Computed values

Within BEEF-vdW, Cr-site vanadium in tetragonal chromium oxytrifluoride (space group P4₁) (sublattice concentration 1/8) is found to have a total spin moment per cell of 7.001 μB and a highest spin moment of any atom of 1.050 μB.